DFT results

Within HSE06, nitrogen vacancy near the Al2SiO5/GaN(0001) interface (3.5 Å into GaN from interface 2, N-polarity (000-1) face of GaN touching Al2SiO5, 4 bonds to Ga) (remark: one site in one model; a metastable level; this method missed its lab check) is found to have a vertical charge transition level above the GaN VBM (charge 0 → -1) of 3.92 eV, a relaxation energy after the vertical transition from charge 0 to -1 of 0.80 eV, a vertical charge transition level above the GaN VBM (charge -1 → 0) of 2.28 eV, a relaxation energy after the vertical transition from charge -1 to 0 of 0.84 eV and an offset ΔQ of the potential energy minima in the configuration coordinate diagram, 0/-1 of 3.4 amu^½ Å.
Ge-Si bond oxidation in an aqueous medium with H2O2 as the oxidizing agent (SiGe represented by a Ge(SiH3)(OH)2-SiH3 cluster) (6 additional explicit water molecules, 1 M etchant, stepwise oxidation) was studied in r²SCAN-D4/SMD//B3LYP-D4 (remark: this method missed its lab check; ωB97M-V's barriers for Ge and SiGe are far above those from measured etch rates), where its log10(k_Eyring/s⁻¹) per bond at 25 °C with 1 mol/L etchant equals 1.4.
The Au_Si–Ga_Si pair in elemental silicon (spin state with total moment 1 μB for defect charge -1 and 0 μB for defect charge -2) was studied in HSE06 (remark: such values missed their lab check), where its luminescence band width at 0 K for capture of a hole by the defect with charge -2 equals 0.11 eV.
Within rev-vdW-DF2, the reaction RhCp(CO)2* + O* → Rh(cyclo[CCHCHCHCH])(CO)2* + OH* on Rh(100) is found to have a transition-state C–H bond length for the bond being broken of 1.36 angstrom, a H-O bond length in the transition state (forming bond) of 1.28 angstrom, a rigid-slab imaginary frequency at the first-order saddle point, given as a positive number of 1496 cm-1, a net atomic Bader charges summed over the adsorbate in the transition state of -0.85 e and a ZPE difference between transition state and initial state of -0.03 eV.
monoclinic HfO2, space group P21/c, doped with lutetium (6.25% of cation sites) and containing 1.56% compensating oxygen vacancies (epitaxial constraint: polar phase (111), biaxial strain 0%, orientation of lowest energy for this phase, 1 SQS, Hf30Lu2O63) was studied in r²SCAN+rVV10 (remark: not checked against measurements; the monoclinic phase is strongly distorted), where its pseudocubic short-axis length equals 5.064 angstrom, its median of the three pseudocubic lattice parameters equals 5.167 angstrom and its length of the longest pseudocubic cell edge equals 5.380 angstrom.
Within HSE06, the Mn_i defect in InAl7N8 (space group Cm) (atomically ordered alloy) (remark: a lower state may be missing; this method missed its lab check on levels) is found to have an emission linewidth at 300 K for electron capture by the +3 charge state of 0.66 eV.
The Ta_Hf–Y_Zr pair in hafnium zirconate (space group Pc) (polar orthorhombic phase, Hf and Zr in alternate (001) planes, charge -1, spin 1/2, about C1 symmetry, nucleus: O with 1 Ta at 2.14 Å, 2 Zr at 2.14 to 2.28 Å and 1 Hf at 2.22 Å, 2.14 Å from the atom with the most spin) was studied in r²SCAN on HSE06 geometries (remark: in a test radical the isotropic part was over 25% off the all-electron value), where its isotropic ¹⁷O hyperfine constant A_iso equals -2.31 MHz and its anisotropic part b of the ¹⁷O hyperfine interaction (A∥ = a_iso + 2b) equals -3.08 MHz.
The reaction H2(g) + CH3* → H* + CH4(g) (exchange with a surface group; the molecule's H atom bonds to the surface group's C atom, and the rest of the molecule stays on the surface) at a surface Ga atom at the trench's edge on otherwise adsorbate-free β2(2×4) GaAs(001) (co-adsorbed H on an adjacent As, slab supercell with 2.55 nm² surface area per side) was studied in HSE06-D3(BJ)//r²SCAN+rVV10 (remark: not checked against measurements), where its energy of the separated products relative to the separated reactants equals 0.23 eV, its reaction energy ΔE, separated reactants → separated products, at the most favorable site found equals -0.27 eV and its reaction energy excluding product desorption (separated reactants to adsorbed products) equals -0.05 eV.